Calculated properties

Within scalar-relativistic Hartree-Fock, the isolated neutral O–Rb diatomic system (lowest-energy electronic solution found, vs. two non-interacting atoms) (remark: not checked against measurements) is found to have an interaction energy at a separation of 0.45 Å of 853.2 eV, an interaction energy at a separation of 0.5 Å of 635.4 eV, an interaction energy at a separation of 0.6 Å of 372.7 eV, an interaction energy at a separation of 0.7 Å of 222.8 eV, an interaction energy at a separation of 0.8 Å of 131.6 eV and an interaction energy at a separation of 0.9 Å of 77.68 eV.
GeCl4 adsorbed on amorphous Si₃N₄, surface groups: 4.3 NH₂/nm² + 4.3 NH/nm² (slab cell with a surface area of 1.16 nm²) was studied in HSE06-D3(BJ)//r2SCAN+rVV10 (remark: not checked against measurements; includes a surface proton's move; one patch of a glass that a learned potential made; the slab has a lower form), where its energy of molecular adsorption, with negative values meaning bound equals -1.35 eV.
The reaction Ru(EtCp)2 → Ru(EtCp)* + EtCp* (Ru(EtCp)2 = bis(ethylcyclopentadienyl)ruthenium) on a-InGaZnO₄ with an OH site density of 6.9 sites/nm² (slab cell with a surface area of 1.16 nm²) was studied in r2SCAN+rVV10 (remark: this method missed its lab check on barriers; crowded by its periodic images; one patch of a glass that a learned potential made; the saddle covers only part of the step; the slab has a lower form), where its transition-state energy relative to the adsorbed state equals 2.26 eV and its apparent activation energy relative to the separated reactants equals 0.96 eV.
An O atom (bonded to 2 In and 1 Ga; 3.70 Å from the defect) at interstitial H (charge +1; as a hydroxyl; nearest metals In at 2.5 Å, In at 2.6 Å, In at 2.8 Å, Ga at 3.1 Å and In at 3.1 Å) in amorphous In-Ga-Zn oxide (In:Ga:Zn = 4:1:1) was studied in r2SCAN (remark: such values missed their lab check; a learned potential made the glass), where its ¹⁷O quadrupole coupling C_Q (eQV_zz/h) equals 5.28 MHz and its quadrupole asymmetry parameter η equals 0.23.